Within LDA, cubic Mn3Ga (space group Pm-3m, cubic) is found to have a density of states within about 0.4 eV of the Fermi level of 1.366 states/eV per atom, a spin polarisation near the Fermi level of 46.22 %, a largest spin moment on one atom of 1.295 μB, a magnetocrystalline anisotropy (positive for an easy axis) of 0.000 meV/atom, a magnetocrystalline anisotropy per volume (positive for an easy axis) of 0.000 MJ/m³ and an orbital moment of the most magnetic element of 0.018 μB. As measured, Mn3Ga (D0_22, I4/mmm) has an ordered moment of 3.29 μB (for Mn, 2b site, total magnitude, tilted 21 deg from c-axis, neutron diffraction) and a magnetic anisotropy constant of 1 MJ/m³ (298 K). A neutral Zn-on-Zr antisite in ScZrZn2 (space group P4/mmm) (32-atom cell) was studied in PBEsol, where its density of states within about 0.4 eV of the Fermi level equals 0.784 states/eV per atom. Within r2SCAN+SOC, substitutional silver on the magnesium site in cubic MgTi3C (space group Pm-3m, cubic) (1 in 7) is found to have a density of states within about 0.4 eV of the Fermi level of 0.582 states/eV per atom. Substitutional hafnium on the titanium site in trigonal TiRhZn (space group P-3m1, trigonal) (1 in 12) was studied in HSE06, where its density of states within about 0.4 eV of the Fermi level equals 0.393 states/eV per atom. Neutral sulfur on the selenium site (site 2 of 5) in trigonal TaSn2SSe5 (space group P3m1, trigonal) (36-atom cell) was studied in rVV10, where its density of states within about 0.4 eV of the Fermi level equals 0.282 states/eV per atom. Ga substituting for Si in ZrCoSi (space group Pnma) (1 in 8) was studied in PBEsol, where its density of states within about 0.4 eV of the Fermi level equals 0.711 states/eV per atom. Within HSE06, a neutral La vacancy in CaLa2Si2 (space group P4/mbm) (30-atom cell) is found to have a density of states within about 0.4 eV of the Fermi level of 0.443 states/eV per atom. Within LDA+U, substitutional copper on the rhodium site in cubic Laves phase SmRh2 (25% Cu) (remark: doubtful: the cells may be in different spin or electronic states, so their differences needn't come from the stated change) is found to have a density of states within about 0.4 eV of the Fermi level of 1.345 states/eV per atom, a spin polarisation near the Fermi level of 56.26 %, a net spin moment of the cell of 10.53 μB and a largest spin moment on one atom of 5.240 μB. Within rev-vdW-DF2, monoclinic SbSe (space group C2/m, monoclinic) is found to have a density of states within about 0.4 eV of the Fermi level of 0.221 states/eV per atom. A neutral Mo vacancy in Ta3W3Mo (space group Cm) (28-atom cell) was studied in vdW-DF-cx, where its density of states within about 0.4 eV of the Fermi level equals 0.754 states/eV per atom. Within MS-PBEl, a neutral hydrogen interstitial in monoclinic Pb3Sn2HgTe6 (space group Pm, monoclinic) (24-atom cell) is found to have a density of states within about 0.4 eV of the Fermi level of 0.225 states/eV per atom. Within WC, HfTa2NbC4 (space group R3m) is found to have a density of states within about 0.4 eV of the Fermi level of 0.305 states/eV per atom. Neutral germanium on the silicon site in orthorhombic Sc3Ni4Ge2Si2 (space group Immm, orthorhombic) (33-atom cell) was studied in MGGAC, where its density of states within about 0.4 eV of the Fermi level equals 0.475 states/eV per atom. Within LDA, hexagonal ZrO (space group P-62m, hexagonal) is found to have a density of states within about 0.4 eV of the Fermi level of 0.116 states/eV per atom. orthorhombic V3Pd6CuAg2 (space group Cmmm, orthorhombic) was studied in BEEF-vdW, where its density of states within about 0.4 eV of the Fermi level equals 0.934 states/eV per atom and its energy of mixing from VPd2Ag and VPd2Cu in the P4/mmm structure equals 10.55 meV/atom. The neutral fluorine self-interstitial in monoclinic CsPd2F5 (space group C2/m, monoclinic) (32-atom cell) was studied in r2SCAN+SOC (remark: doubtful: the cells may differ in a second way, such as a distortion that only some of them made, so their differences needn't come from the stated change), where its density of states within about 0.4 eV of the Fermi level equals 0.432 states/eV per atom.